Computed values

harmonic transition-state theory on optB88-vdW//rev-vdW-DF2 gives the reaction CoCl2* → CoCl* + Cl* on Si-terminated CoSi2(111) precovered with 6.3 I per nm² (1.12 nm² cell) (remark: the same calculation in rev-vdW-DF2 missed its lab check on clean surfaces' barriers; the layer has a lower arrangement that the search missed; the saddle has no imaginary mode on a rigid slab; counts from the reactant's rearranged layer; the top may be too high, as its layer is in a higher form than the reactant's) a log10 of the reverse rate constant in s⁻¹ at 300 °C, per site at unit coverages of -0.1 and a log10 of the reactive sticking coefficient at 300 °C, neglecting site blocking by the layer of 0.0.
harmonic transition-state theory on RPBE//rev-vdW-DF2 gives *AlI3 + *NiCl2 → *AlClI3 + *NiCl on Al-terminated NiAl(100) (remark: an adsorbate has partly split; close to its periodic image, so may depend on the cell's size; further bonds break past the saddle) a log10 of the reverse rate constant in s⁻¹ at 300 °C, per site at unit coverages of 4.2.
harmonic transition-state theory on rev-vdW-DF2 predicts that the reaction Ta((CH3)3CN)(N(CH3)2)3(NH2)* → Ta((CH3)3CN)(N(CH3)2)2(NH2)* + N(CH3)2* on N-terminated ε-TaN(10-11) (remark: this method missed its lab check on barriers) has a log10 of the reverse rate constant in s⁻¹ at 300 °C, per site at unit coverages of -10.7.
harmonic transition-state theory on optB88-vdW//rev-vdW-DF2 predicts that the reaction Si2H6* → 2 SiH3* on Si-terminated tetragonal MoSi2(112) precovered with 1.8 C6H6 per nm² (1.65 nm² cell) (remark: the same calculation in rev-vdW-DF2 missed its lab check on clean surfaces' barriers; an adsorbed state may be short-lived) has a log10 of the reverse rate constant in s⁻¹ at 300 °C, per site at unit coverages of -3.4.
harmonic transition-state theory on RPBE//rev-vdW-DF2 gives CH3CH2I(ads) → CH3CHI(ads) + H(ads) on Ir(111) at a CO precoverage of 7.8 nm⁻² (1.03 nm² cell) (remark: the layer rearranges into a higher form than its reference, and a lower one may exist; an adsorbed state may be short-lived; the barrier may be too high, as the path starts above the reactants' lowest state) a log10 of the reverse rate constant in s⁻¹ at 300 °C, per site at unit coverages of 6.3.